According to r2SCAN ΔSCF on r2SCAN+rVV10 geometries, a surface Zn atom (bonded to 4 O, and to O of the adsorbate; 1.4 Å below the adsorbate-free surface's top heavy atom) beside reacted HCOOH (split into CHO2 (on Zn) and H (on O)) on hydroxylated wurtzite ZnO(10-10), with 3.0 terminal OH, 3.0 bridging OH and 3.0 H2O per nm² (coverage 0.75 per nm²) (remark: its calibration, in a metal, may not carry over; other products may be lower) has a Zn 2p3/2 BE (vs. E_vac of the adsorbate-free surface, one-point calibration to experiment) of 1026.16 eV.
According to r2SCAN ΔSCF on r2SCAN+rVV10 geometries, a Zn atom (in HOZn; bonded to O, and to 2 O of the surface) of the adsorbed product of the step O-ZnEt* + H2O → O-Zn(OH)* + C2H6 (earlier: ZnEt2 binds at O-H and loses Et as C2H6) on hydroxylated monoclinic HfO2(-111), with 2.3 terminal OH and 2.3 bridging OH per nm² (coverage 0.76 per nm²) (remark: its lab check passed, but had no case like this; its calibration, in a metal, may not carry over; the product may have lower forms) has a Zn 2p3/2 BE (vs. E_vac of the adsorbate-free surface, one-point calibration to experiment) of 1027.51 eV.
According to HSE06 ΔSCF on r2SCAN+rVV10 geometries, a Zn atom (bonded to 2 C, and to O of the surface) of intact adsorbed ZnEt2 on hydroxylated MgO(111), with 13.1 bridging OH per nm² (coverage 1.09 per nm²) (remark: its lab check passed, but had no case like this; its calibration, in a metal, may not carry over) has a Zn 2p3/2 BE (vs. E_vac of the adsorbate-free surface, one-point calibration to experiment) of 1024.71 eV.
At the HSE06 ΔSCF on r2SCAN+rVV10 geometries level, a Zn atom (in C2H5Zn; bonded to C, and to 3 S of the surface) of the adsorbed product of the step S-H* + ZnEt2 → S-ZnEt* + C2H6 on zinc-blende ZnS(110) with as many H₂S as top-layer Zn, one in three dissociated to SH and H (adsorbed at an areal density of 0.82/nm²) (remark: its lab check passed, but had no case like this; the surface is metastable, as it has a lower form; its calibration, in a metal, may not carry over; the product may have lower forms) shows a Zn 2p3/2 BE (vs. E_vac of the adsorbate-free surface, one-point calibration to experiment) of 1025.92 eV.